triclinic TlInF<sub>6</sub> (space group P1, No. 1) / r2SCAN meta-GGA / net magnetization: 0.00 μB/atom
BaRu4P12 (space group Im-3) / r2SCAN meta-GGA / net magnetization: 0.00 μB/atom
cubic CaPd<sub>3</sub>O<sub>4</sub> (space group Pm-3n, No. 223) / r2SCAN meta-GGA / net magnetization: 0.00 μB/atom
orthorhombic TlSbS<sub>4</sub> (space group Pcca, No. 54) / r²SCAN+rVV10 / net magnetization: 0.00 μB/atom